Simulation summary

## CsRb₂CdF₅ (Immm), ε_biax = -2.25% in the (100) plane, all other strains zero
GGA-PBEsol results
elastic strain energy: 7.245 meV per atom
mean in-plane stress (negative in compression): -2.242 GPa

## Cu₂Ga₂STe₃ (P1), P1-ordered, unlike-pair fraction 50%
GGA-PBEsol results
calculated band-gap energy: 0.40 eV